First-principles data

Compound & Symmetry & Case & Theory & Result \\
\hline
orthorhombic Ge4Li4Y3 & Immm, orthorhombic & on the lattice of Y3Cu4Ge4 & MS-PBEl & calculated band-gap energy 0.00 eV \\
rhombohedral Co3Ni3Pt2 & R3m, rhombohedral & - & PBEsol & mass per unit volume 12.98 g/cm³; average nearest-neighbour interatomic distance 2.466 Å; a 2.586 Å; c 49.26 Å; average Co-site bond length (12 nearest neighbors) 2.525 Å \\
monoclinic LaO4W & C2/c, monoclinic & -1% biaxial strain in the (010) plane & SevenNet-0 (machine-learned potential) & elastic strain energy 1.764 meV per atom; mean in-plane stress (negative in compression) -1.997 GPa \\
tetragonal NiPd4Ru4 & I4/mmm, tetragonal & +3% uniaxial strain along [001], other dimensions held & AM05 & N(E) within ~0.2 eV of E_F 1.566 states/eV per atom \\
Li3In & I4/mmm & - & rev-vdW-DF2 & N(E) within ~0.2 eV of E_F 0.403 states/eV per atom; mean Fermi velocity ⟨v_F⟩ 8.445 10⁵ m/s; Hill shear modulus 15.23 GPa; isotropic Young's modulus in the Voigt–Reuss–Hill (VRH) scheme 37.93 GPa; Poisson's ratio from the Hill-averaged bulk and shear moduli 0.246; isotropic aggregate V_P 3.858 km/s \\
orthorhombic ordered Cd0.75Hg0.25Te & Amm2, orthorhombic & - & mBEEF & volume 35.2 Å³/atom \\
rhombohedral ordered ZnSe0.5Te0.5 & R3m, rhombohedral & R3m order with 50% unlike pairs & PBEsol & volume 25.2 Å³/atom \\
tetragonal Mo4TaW5 & P4/mmm, tetragonal & +3% biaxial strain in the (001) plane, other dimensions held & LDA & calculated band-gap energy 0.00 eV \\